Calculated properties

tetragonal PdNiSn$_{4}$ (space group P4/mmm) was studied in r2SCAN meta-GGA, where its density of states within about 0.2 eV of the Fermi energy equals 0.384 states/eV per atom. The (100) surface of Ti2Ru3Ni2Al3 (space group C2/m) (11.9 Å film) was studied in r2SCAN+rVV10, where its density of states within about 0.2 eV of the Fermi energy equals 0.591 states/eV per atom. Within r2SCAN meta-GGA, a cubic HfCoNiGa(110) slab (space group F$\bar{4}$3m) (film thickness 8.5 Å) is found to have a density of states within about 0.2 eV of the Fermi energy of 0.447 states/eV per atom and a max. atomic spin moment m$_{s}$ of 1.451 μ_B. Within DFT (PBEsol), an orthorhombic NbPtGe(001) slab (space group Pnma) (film thickness 3.7 Å) is found to have a density of states within about 0.2 eV of the Fermi energy of 0.840 states/eV per atom. Within rev-vdW-DF2, an atomically thin sheet of monoclinic HfZr$_{2}$STe$_{5}$ (space group Cm) (thickness of 2 layers) is found to have a density of states within about 0.2 eV of the Fermi energy of 0.261 states/eV per atom. Within r2SCAN meta-GGA, an orthorhombic HfPtSi$_{2}$(010) slab (space group Pmn2$_{1}$) (film thickness 17.1 Å) (remark: doubtful) is found to have a density of states within about 0.2 eV of the Fermi energy of 0.325 states/eV per atom. Within DFT (PBEsol), a (100) film of Ta4Ga2C (about 7 Å thick (on the ordered crystal's own axes), with Zr for the outermost Ta) is found to have a density of states within about 0.2 eV of the Fermi energy of 0.730 states/eV per atom. an orthorhombic AuAg$_{4}$Al(010) slab (space group Cmmm) (film thickness 18.8 Å) was studied in HSE06 hybrid DFT, where its density of states within about 0.2 eV of the Fermi energy equals 0.271 states/eV per atom. a tetragonal Ca$_{2}$YAg(110) slab (space group P4mm) (film thickness 5.2 Å) was studied in DFT (PBEsol), where its density of states within about 0.2 eV of the Fermi energy equals 1.013 states/eV per atom. a tetragonal RuPtNi$_{3}$Al$_{5}$(110) slab (space group P4mm) (film thickness 6.3 Å) was studied in HSE06 hybrid DFT, where its density of states within about 0.2 eV of the Fermi energy equals 0.379 states/eV per atom. Within r2SCAN meta-GGA, the (110) surface of TiIn (space group Pmma) (10.2 Å film) is found to have a density of states within about 0.2 eV of the Fermi energy of 0.914 states/eV per atom. a cubic CaAlF$_{6}$(001) slab (space group Fm$\bar{3}$m) (film thickness 12.1 Å) was studied in DFT (PBEsol), where its density of states within about 0.2 eV of the Fermi energy equals 1.520 states/eV per atom. Within DFT (PBEsol), a tetragonal VWGeSi$_{3}$(110) slab (space group P4mm) (film thickness 6.8 Å) is found to have a density of states within about 0.2 eV of the Fermi energy of 0.889 states/eV per atom. Within DFT (PBEsol), a (001)-oriented slab of Fe$_{4}$Co$_{3}$ (~10 Å slab cut parallel to {100} of the cubic parent structure, with Mn occupying the outermost Fe sites) is found to have a density of states within about 0.2 eV of the Fermi energy of 0.407 states/eV per atom, a spin polarisation near the Fermi level of -19.69 % and a max. atomic spin moment m$_{s}$ of 3.712 μ_B. Within DFT (PBEsol), a tetragonal YPt$_{2}$GaSi(100) slab (space group P4/nmm) (film thickness 8.3 Å) is found to have a density of states within about 0.2 eV of the Fermi energy of 0.479 states/eV per atom. A (001)-oriented slab of RhPtPd$_{4}$ (about 13 Å thick, orientation given in the ordered crystal's axes, with nickel in place of the outermost palladium) was studied in DFT (PBEsol), where its density of states within about 0.2 eV of the Fermi energy equals 1.783 states/eV per atom, its spin polarisation near the Fermi level equals -19.79 % and its max. atomic spin moment m$_{s}$ equals 1.022 μ_B. Within r2SCAN meta-GGA, a (001)-oriented slab of MoSi$_{2}$ (film thickness ~8 Å) is found to have a density of states within about 0.2 eV of the Fermi energy of 0.425 states/eV per atom. Within DFT (PBEsol), the (110) surface of Pt2Pd3Cu (space group P4/mmm) (3.9 Å film) (remark: doubtful) is found to have a density of states within about 0.2 eV of the Fermi energy of 1.490 states/eV per atom. Within optB88-vdW, the (110) surface of TiRuRhAl (space group F-43m) (8.5 Å film) is found to have a density of states within about 0.2 eV of the Fermi energy of 0.515 states/eV per atom. Within DFT (PBEsol), a (100) film of RuIr2Co (about 8 Å thick ({110} on the underlying tetragonal axes)) (remark: doubtful) is found to have a density of states within about 0.2 eV of the Fermi energy of 1.567 states/eV per atom, a spin polarisation near the Fermi level of -7.15 % and a max. atomic spin moment m$_{s}$ of 1.471 μ_B. Within DFT (PBEsol), a cubic YAuAgAl(110) slab (space group F$\bar{4}$3m) (film thickness 9.5 Å) is found to have a density of states within about 0.2 eV of the Fermi energy of 0.524 states/eV per atom. a tetragonal CaPt$_{2}$Ga$_{2}$(100) slab (space group P4/nmm) (film thickness 8.2 Å) was studied in HSE06 hybrid DFT, where its density of states within about 0.2 eV of the Fermi energy equals 0.376 states/eV per atom. Within optB88-vdW, tetragonal Ti$_{5}$NiGa$_{4}$ (space group P4/mmm) is found to have a density of states within about 0.2 eV of the Fermi energy of 0.782 states/eV per atom. Within MS1, the (0001) surface of Pt8Ag (space group P-31m) (20.4 Å film) is found to have a density of states within about 0.2 eV of the Fermi energy of 1.501 states/eV per atom.